crystal	symmetry	case	method	remark	result
pristine Rh(111)	-	C atom (in C8H10O2Ru; bonded to 3 C and Ru; one of 2 alike) of the adsorbed product of the step Ru(dmbd)(CO)3 → Ru(dmbd)(CO)2* + CO* (dmbd = 2,3-dimethylbutadiene), coverage 1.01 per nm²	r2SCAN ΔSCF on r2SCAN+rVV10 geometries	not checked against measurements; the product may have lower forms; a charge-transfer final state, so the main line may lie higher	core-level C 1s binding-energy shift (relative to C bonded to 3 C and Ru in gaseous Ru(dmbd)(CO)3, after adding the adsorbate-free surface's work function) -1.45 eV; final-state (screening) part of the C 1s shift (relative to C bonded to 3 C and Ru in gaseous Ru(dmbd)(CO)3, after adding the adsorbate-free surface's work function) -1.94 eV
gallium zinc oxide (amorphous, 2 Ga per 1 Zn)	-	H atom (neighbours Ga at 1.54 Å (which has 3 O); nearest O at 2.74 and 2.80 Å) at an O vacancy holding one H (charge 0; as H on metal; the missing O was bonded to 2 Ga and 1 Zn; nearest metals Ga at 1.8 Å, Ga at 2.1 Å, Zn at 2.4 Å, Ga at 3.6 Å and Ga at 3.6 Å)	DFT-r2SCAN	not checked against measurements; a learned potential made the glass; it may ionize in a larger cell; this form is never the stable one in HSE06	¹H isotropic hyperfine coupling constant 49.4 MHz; principal ¹H hyperfine coupling constant of least magnitude 44.2 MHz; intermediate-magnitude principal value of the ¹H hyperfine tensor 45.6 MHz; principal value of A(¹H) with the largest magnitude 58.4 MHz
Al2O3 (amorphous, 7.2 surface OH per nm²)	-	surface Al atom (bonded to 4 O; 3.0 Å below the surface's top heavy atom; one of 4 alike)	HSE06 ΔSCF on r2SCAN+rVV10 geometries	one small patch, and a learned potential made the glass; the surface is metastable, as it has a lower form	Al 2p3/2 chemical shift referenced to the substrate's own Al 2p3/2 line 0.12 eV
HBr adsorbate on Si(111) with a complete Si–H termination layer	-	coverage 0.87 per nm², intact	r2SCAN+rVV10	-	d_min(H_ads···H_surf), nonbonded 1.88 Å; largest change in Br-H bond length on adsorption 0.008 Å
O-site F in amorphous In-Zn mixed oxide ([In]:[Zn] = 1:1)	-	at an O site originally bonded to In at 2.08 Å, In at 2.12 Å, In at 2.15 Å	DFT-r2SCAN	a learned potential made the glass; not checked against measurements; one site in one model; may include the glass's own relaxation; in a larger cell the conduction band may take its electrons	(1-/1+) charge transition level below the CBM -0.67 eV
quartz (silica)	P3221	Hg_Si, net spin 0 μB at charge 0 and 1 μB at charge -1, in a metastable form at charge 0	DFT-r2SCAN	a lower electronic state was found; one vibration describes it poorly; such barriers missed their lab check, and real ones can be far lower	classical hole trapping barrier from configuration-coordinate potential energy curves, defect charge -1 before capture 0.39 eV; non-radiative hole-capture barrier by Marcus theory, starting from charge state -1 0.08 eV
am-InGaZnO4	-	O atom (bonded to 1 In and 2 Ga; 3.59 Å from the defect) at interstitial H (charge -1; as a hydroxyl; nearest metals Ga at 2.4 Å, Zn at 2.6 Å, In at 2.8 Å, Ga at 3.1 Å and Zn at 3.3 Å)	LAK on r2SCAN geometries	such values missed their lab check; a learned potential made the glass; metals trap two of the electrons, and in HSE06 such forms are almost never as stable as charge +1; includes a lasting rearrangement of the glass	¹⁷O quadrupole coupling C_Q (eQV_zz/h) 4.35 MHz
conversion of [ReO3(OH)(H2O)] to [ReO3(H3SiO4)(H2O)2] by uptake of one H4SiO4 molecule in water	-	ligand, in any protonation state: silicate	PBE0-D3(BJ)/SMD//B3LYP-D4 with no outer waters	not checked against measurements, and ωB97M-V/SMD's mean absolute error on binding constants is 8.1 log units	log K at 25 °C -3.2
SrTiO3–BaTiO3 perovskite superlattice with (111) orientation	-	3 and 1 cation planes in turn, stress-free, space group P1, pseudocubic axes a ≤ b ≤ c	DFT (LDA)	the same calculation in r2SCAN+rVV10 missed its lab check; the cell is polar, so this may be a frozen ferroelectric's response; omits the quantum motion that keeps real SrTiO3 non-polar	soft-mode wavenumber along a 39 cm⁻¹; soft-mode frequency (E ∥ b) 39 cm⁻¹; soft-mode frequency along the c axis 60 cm⁻¹; soft-mode dielectric strength normalised to the sum over all polar phonons (E ∥ a) 0.44; soft-mode fraction of the ionic dielectric constant along b 0.33; relative weight of the soft mode in the phonon part of the permittivity (E ∥ c) 0.27
an As dangling bond (backed by two Ga and one In) near the interface of Al2O3 on In0.5Ga0.5As(110)	-	1.0 Å into the In0.5Ga0.5As from interface 2, the lower (110) face of In0.5Ga0.5As against Al2O3	DFT-HSE06	one site in one model	net spin moment, q = -1 0.00 μB; nearest-neighbour distance of the As atom (As–Ga), q = -1 2.411 Å; IAO partial charge on As (charge state -1) -0.26 e
CH2NH adsorbed on the Mo(321) surface	-	-	rev-vdW-DF2	-	minimum adsorbate–surface C–Mo distance 2.32 Å; minimum adsorbate–surface H–Mo distance 2.11 Å; minimum adsorbate–surface N–Mo distance 2.12 Å; longest C–H bond in the adsorbed species 1.15 Å; carbon–nitrogen bond length in the adsorbate 1.46 Å; nitrogen–hydrogen bond length in the adsorbate 1.03 Å
the (-311) twin boundary in β-Ga2O3	-	-	DFT-PBEsol	from thin grains and few k-points, so it can be tenths of an eV off; the two grains' band edges are offset, which narrows the gap	calculated E_gap 1.88 eV
orthorhombic ZrCuGe	Pnma	r2SCAN structure, axes b < a < c	r2SCAN with spin–orbit coupling	-	ballistic-limit conductance per cross-sectional area, current crossing the (111) plane 0.358 ×10¹⁵ S/m²
layered hexagonal (held flat) Zn0.67Mg0.33O with uncompensated vacancies on 6.25% of the O sites	-	stress-free, one quasi-random Zn32Mg16O45 cell	DFT (LDA)	not checked against measurements	energy difference from the wurtzite phase, E − E_wurtzite 66.0 meV per formula unit
one Sn dopant at a first-layer Ir lattice site of the Ir(111) slab	-	-	r2SCAN+rVV10 on rescaled rev-vdW-DF2 geometries	the same calculation in rev-vdW-DF2 missed its lab check on pure metals	formation energy of substitutional Sn on the Ir site (relative to bulk solid α-Sn and Ir) -1.52 eV; solute segregation energy (zero at the corresponding site 4.4 Å deep, negative where this site is more stable) -2.15 eV
CH2N(ads) → HCN(ads) + H(ads) on HfN(100) with mixed Hf/N termination	-	-	r2SCAN+rVV10//rev-vdW-DF2	not checked against measurements; the program warned about an electronic state	energy of reaction with all species adsorbed separately -0.42 eV
O vacancy near the interface of amorphous HfO2 on monolayer WSe2	-	2.0 Å into the amorphous HfO2 from interface 2, at a site bonded to 3 Hf	HSE06+D3(BJ)	one site in one model	net spin moment, q = +2 0.00 μB; shortest Hf-Hf distance across the vacancy in charge state +2 3.65 Å
Li_i in CDO (SiCOH), CH3/Si = 2/3	-	charge +1, mean over cells	HSE06 on r2SCAN geometries	not checked against measurements; the glass is a bond-switching model	ΔE‡ for 10 Å migration from the lowest-energy site 0.81 eV
single Ag adatom on the bare Ti termination of TiN(111)	-	unreacted with the surface	DFT-PBEsol	the same calculation in r2SCAN+rVV10 missed its lab check; the slab's magnetism may be an artefact	energy gain on adsorption of an isolated atom, E(slab) + E(free atom) − E(adatom/slab) 3.27 eV
the reaction cyclo[CCCHCHCH]* → CCHCHCHC* on Sc/Si-terminated ScSi(010) (axes c < a < b)	-	-	rev-vdW-DF2	this method missed its lab check	activation energy from the adsorbed reactant 1.00 eV
In-Ga-Zn oxide (amorphous, 4:2:3 metal atomic ratio)	-	In atom (bonded to 5 O; 3.96 Å from the defect) at an O vacancy (charge 0; the missing O was bonded to 1 In, 1 Ga and 1 Zn; nearest metals Ga at 1.6 Å, Zn at 1.7 Å, In at 2.3 Å, In at 3.0 Å and Zn at 3.1 Å)	LAK on r2SCAN geometries	such values missed their lab check, which had only other elements; a learned potential made the glass	C_Q(¹¹⁵In) -226 MHz
freestanding (-101)-oriented monoclinic Hf0.5Zr0.5O2 (P21/c) thin film with a thickness of 8 cation layers	-	Hf and Zr in alternate planes, in-plane lattice relaxed, with areas as cut, bare	one-shot HSE06 on r2SCAN+rVV10 orbitals and geometries	not checked against measurements	surface energy γ (mean of both faces) 1.38 J m-2; relative energy with the bulk monoclinic (P21/c) phase set to zero 376.3 meV per cation
AlN (wurtzite), Sb content 4.17% of cation sites	-	stress-free, one quasi-random Al46Sb2N48 cell	DFT (LDA)	-	clamped static relative permittivity perpendicular to the c axis 8.88; clamped static relative permittivity along the c axis 12.06
neutral Pt atom interacting with a neutral Bi atom in vacuum	-	lowest electronic state found, relative to the separate atoms	scalar-relativistic r2SCAN	not checked against measurements; lacks spin-orbit coupling, which matters here	interatomic potential at 1.2 Å 165.0 eV; interatomic potential at 1.3 Å 106.8 eV; interatomic potential at 1.4 Å 68.43 eV; interatomic potential at 1.5 Å 43.23 eV; interatomic potential at 1.6 Å 26.22 eV; interatomic potential at 1.8 Å 7.872 eV